First-principles data

Compound; Space group; Theory; Result
orthorhombic CaYAuTe2Se; No. 63; r²SCAN+rVV10; bulk modulus 52 GPa
TiTaCrMn; F-43m; r²SCAN; "imaginary dielectric function ε_2 (interband only) at 0.5 eV 26; imaginary dielectric function ε_2 (interband only) at 0.75 eV 18; imaginary dielectric function ε_2 (interband only) at 1 eV 10; imaginary dielectric function ε_2 (interband only) at 1.25 eV 13; imaginary dielectric function ε_2 (interband only) at 1.5 eV 16; imaginary dielectric function ε_2 (interband only) at 2 eV 22"
tetragonal RhAl4Ge; No. 141; r²SCAN; "V_zz at the Al nucleus -3.30 ×10²¹ V/m²; Al quadrupolar asymmetry parameter η_Q 0.62; magnitude of e²qQ/h at the Al site 11.7 MHz; position of the highest-frequency peak in the aluminum NQR spectrum 3.29 MHz; V_zz at the Ge nucleus 0.85 ×10²¹ V/m²; Ge quadrupolar asymmetry parameter η_Q 0.00"
tetragonal CsIrP; No. 129; r²SCAN+rVV10; "Drude plasma frequency 2.71 eV; root-mean-square Fermi velocity 5.08 ×10⁵ m/s; product of electrical resistivity ρ and carrier mean free path λ 35.0 ×10⁻¹⁶ Ω m²; min. plasma freq. 1.00 eV; maximum Drude plasma frequency 3.25 eV; figure of merit ρλ along the optimal transport axis 24.9 ×10⁻¹⁶ Ω m²"